First-principles data

formula & space group & system & functional & remark & result \\
\hline
ordered Ba0.75Sr0.25O & #221 & - & PBE & doubtful: the cell and its end members may not have kept one structure & energy of mixing from BaO and SrO in the Fm-3m structure 34.84 meV/atom \\
CoNiSi4 & #166 & neutral Co vacancy defect, relative to the pure elements, supercell of 24 atoms & PBEsol & - & formation energy 3.1 eV \\